VF<sub>4</sub> (vanadium tetrafluoride) (space group C2/c, monoclinic); r²SCAN+U+rVV10; theoretical density 3.28 g/cm^3; decomposition energy (negative if stable) 27 meV/atom; vs experimental value: VF4 (hexagonal): density 3150 kg/m³, or 3.15 g/cm³
Zr<sub>6</sub>N<sub>5</sub> (space group C2/m, monoclinic); r2SCAN meta-GGA; theoretical density 7.06 g/cm^3; decomposition energy (negative if stable) -1 meV/atom; E<sub>coh</sub> 7.07 eV atom⁻¹; total DOS at the Fermi energy 0.38 per eV per atom
InN (indium nitride) (space group Pnnm, orthorhombic); r2SCAN meta-GGA; theoretical density 6.78 g/cm^3; decomposition energy (negative if stable) 21 meV/atom; E<sub>coh</sub> 3.67 eV atom⁻¹; vs experimental value: InN (P63mc): density 6.89 g/cm³ (298 K, Archimedean displacement), cohesive energy 3.86 eV per atom (heats of formation)
Rb6AlSb3 (space group P21/m); r²SCAN+rVV10; theoretical density 3.79 g/cm^3; decomposition energy (negative if stable) -37 meV/atom; E<sub>coh</sub> 2.28 eV atom⁻¹
MgAl<sub>2</sub>GeP<sub>4</sub> (space group I-4, tetragonal); r2SCAN meta-GGA; theoretical density 2.69 g/cm^3; decomposition energy (negative if stable) 31 meV/atom; E<sub>coh</sub> 3.84 eV atom⁻¹
Ni<sub>6</sub>In<sub>2</sub>C (space group Fm-3m, cubic); r2SCAN meta-GGA; theoretical density 9.28 g/cm^3; E<sub>coh</sub> 4.59 eV atom⁻¹; total DOS at the Fermi energy 0.756 per eV per atom
Ta2Nb2C3As (space group P63/mmc); r2SCAN meta-GGA; theoretical density 10.82 g/cm^3; E<sub>coh</sub> 7.51 eV atom⁻¹; total DOS at the Fermi energy 0.24 per eV per atom
Co3NiSi8 (space group P4/mmm); r2SCAN meta-GGA; theoretical density 5.10 g/cm^3; decomposition energy (negative if stable) 194 meV/atom; E<sub>coh</sub> 4.91 eV atom⁻¹; total DOS at the Fermi energy 0.30 per eV per atom
Li<sub>4</sub>Zn<sub>3</sub>S<sub>5</sub> (space group I-4m2, tetragonal); r2SCAN meta-GGA; theoretical density 3.07 g/cm^3; decomposition energy (negative if stable) 20 meV/atom; E<sub>coh</sub> 3.35 eV atom⁻¹
Nb<sub>7</sub>Pb<sub>2</sub>C<sub>6</sub> (space group P-3m1, trigonal); r2SCAN meta-GGA; theoretical density 8.72 g/cm^3; E<sub>coh</sub> 6.95 eV atom⁻¹; total DOS at the Fermi energy 0.295 per eV per atom
Sr<sub>8</sub>NiFe<sub>6</sub>RhO<sub>24</sub> (space group Pm-3m, cubic); r2SCAN meta-GGA; theoretical density 5.82 g/cm^3; E<sub>coh</sub> 5.19 eV atom⁻¹; total DOS at the Fermi energy 0.271 per eV per atom
Lu<sub>2</sub>Zr<sub>5</sub>O<sub>13</sub> (space group I-4m2, tetragonal); r²SCAN+rVV10; theoretical density 7.08 g/cm^3; decomposition energy (negative if stable) 79 meV/atom; E<sub>coh</sub> 7.57 eV atom⁻¹